{"formula": "H loss from SiH3N(C(CH3)(NCH3))(CH3)* to give SiH2N(C(CH3)(NCH3))(CH3)* + H* on the Cu(111) facet", "xc": "rev-vdW-DF2", "remark": "not checked against measurements", "reaction energy for separately adsorbed reactants and products [eV]": -0.63}
{"formula": "bare TiN(100) slab", "case": "reaction SiPh(OMe)3 → C9H13O3Si* + H* (by C-H scission, with the H going to the surface's N; SiPh(OMe)3 = trimethoxy(phenyl)silane), 1.16 nm² cell", "xc": "RPBE//r2SCAN+rVV10", "remark": "not checked against measurements", "reaction energy before product desorption, relative to the separated reactants [eV]": 1.72}
{"formula": "SiH3Br(a) → SiH3(a) + Br(a) on the Si-terminated (112) face of the tetragonal polymorph of WSi2", "xc": "RPBE//rev-vdW-DF2", "remark": "not checked against measurements", "reaction energy for separately adsorbed reactants and products [eV]": -1.35}
{"formula": "Mo(CO)2* → Mo(CO)* + CO* on Mo(321)", "xc": "rev-vdW-DF2", "remark": "this method puts whole depositions too far uphill", "reaction energy for separately adsorbed reactants and products [eV]": 0.27}